Simulation summary

At the DFT-PBEsol level, a (10-10) film of Y3Ni2CuAl3 (thickness t ≈ 12 Å (ordered-cell indices), Sc substitution at the outermost Y sites) shows a mean distance to the nearest neighbour of 2.606 Å, a height between the outermost atoms of 10.26 Å and a distance from a replaced site to the nearest atom of the rest of the film of 2.624 Å.